Computed values

Crystal & Space group & System & Theory & Remark & Result & experiment \\
\hline
3R-MoSSe & R3m & sheet, 1 layer & PET-OMAD-S+D3(BJ) (machine-learned potential) & - & formation energy -0.7 eV/atom & - \\
rutile-type ZrO$_{2}$ & P4$_{2}$/mnm & (100)-oriented surface, 9.7-Å-thick slab & SevenNet-0 (machine-learned potential) & - & surface energy 1.0 J/m2 & ZrO2 (phase not stated): mean surface energy 0.6 J/m² \\
ZrNb$_{2}$CN$_{2}$ & I4/mmm & (001)-oriented surface, 13.3-Å-thick slab & DFT (PBEsol) & - & work function 3.1 eV & - \\
NbMoN$_{2}$ & P-6m2 & (11-20)-oriented surface, 5.8-Å-thick slab & r2SCAN meta-GGA & - & density of states within about 0.2 eV of the Fermi level 0.515 states/eV per atom & - \\
Sn$_{2}$Ge$_{2}$SSe$_{3}$ & Pm & - & rev-vdW-DF2 & - & mean spacing of the layers 11.37 Å & - \\
Ga$_{2}$ScN$_{3}$ & P6$_{3}$mc & neutral F at an interstitial site ($\mathrm{F_{i}}$), 48-atom simulation cell & DFT (PBE) & - & largest shift of a host atom 0.130 Å & - \\
InGa3As4 & Amm2 & Zn substituting for In, 1 in 4 & r2SCAN meta-GGA & - & substitution energy 0.4 eV & - \\
Ti2CN & R-3m & neutral N vacancy, 28-atom cell, from the pure elements & DFT (PBE) & - & formation energy 2.3 eV & - \\
PtAu & P-6m2 & (11-20)-oriented surface, 9.7-Å-thick slab & WC & doubtful & density of states within about 0.2 eV of the Fermi level 0.676 states/eV per atom & - \\
BeZn$_{3}$S$_{3}$Se & P3m1 & (11-20)-oriented surface, 9.4-Å-thick slab & HSE03 & - & ionization energy 6.3 eV & - \\
B1 TiC & - & (110)-oriented surface, 6.1-Å-thick slab & DFT-LDA & doubtful: it includes the strain energy of another functional's geometry & surface energy 3.9 J/m2 & TiC (Fm-3m): mean surface energy 1.19 J/m² (polycrystal) \\
SrFe$_{2}$As$_{2}$ & I4/mmm & (101)-oriented surface, 7.5-Å-thick slab & r2SCAN meta-GGA & doubtful & work function 4.2 eV & - \\